trigonal MgHg3S4 (space group P3m1, no. 156), shear strain of +6.75% between the [1-100] and [0001] directions by DFT-HSE06 => average distance from each atom to its closest neighbor 2.522 Å, shortest Mg nearest-neighbour distance 2.466 Å, distance from Mg to its farthest first-shell neighbor 2.499 Å
orthorhombic TiTa3Si2 (space group Fmm2, no. 42) by DFT-r2SCAN => volume per atom 15.8 A^3/atom
triclinic W4Se5STe2 (space group P1, no. 1) by rVV10 => formation energy per atom -0.37 eV/atom
rhombohedral Ca2PdSe (space group R-3m, no. 166) by B1WC => calculated lowest direct bandgap 0.907 eV
tetragonal MgAg2SiS4 (space group P-42m, no. 111) by MVS => hole effective mass mh* harmonically averaged over directions 1.154 m_0
tetragonal Zr4TiZn (space group P4/mmm, no. 123) by DFT-r2SCAN => N(E) within ~0.2 eV of EF 1.223 states/eV per atom
orthorhombic HfTi2Re (space group Immm, no. 71) by MS0 => formation energy per atom -0.25 eV/atom
marcasite-type OsN2 by DFT-HSE06 => volume per atom 8.9 A^3/atom
tetragonal WSi (space group P4/nmm, no. 129), -1% axial strain in the [100] direction by OFR2 => volume per atom 13.9 A^3/atom
monoclinic Mg6S5 (space group C2/m, no. 12) by DFT-HSE06 => calculated lowest direct bandgap 1.937 eV
tetragonal Au4CuSi (space group P4/mmm, no. 123) by DFT-r2SCAN (remark: doubtful: the k-mesh, or the interpolation on it, may be too coarse) => intrinsic resistivity at 300 K 12.6 μΩ-cm
rhombohedral Rb3WO3F3 (space group R3, no. 146), shear strain of +3% between the [1-100] and [11-20] directions by DFT-PBEsol => minimum optical phonon frequency ω_min at the Γ point (imaginary modes negative) 47.61 1/cm, one-third of the trace of the high-frequency dielectric tensor 2.538, orientationally averaged refractive index in the long-wavelength limit 1.593
triclinic CaMg2ZnBi2N6 (space group P1, no. 1) by DFT-r2SCAN => calculated band gap 0.55 eV
monoclinic ScInS3 (space group P2_1/m, no. 11) by DFT (LDA) => minimum optical phonon frequency ω_min at the Γ point (imaginary modes negative) 35.10 1/cm
CaMg2S3 (space group Immm) by DFT-HSE06 => calculated lowest direct bandgap 4.165 eV
stannite Ag2ZnSiSe4 (space group I-42m, no. 121) by DFT (LDA) => calculated band gap 0.30 eV